Calculated properties

compound, case, method, remark, 0 K thermochemical threshold energy [eV]
gas-phase dissociative ionization e⁻ + GaCl2(hfac) → GaCl(hfac)⁺ + Cl + 2 e⁻, hfac: hexafluoroacetylacetonato, r2SCAN-D4//ωB97X-D3(BJ), not checked against measurements, 11.72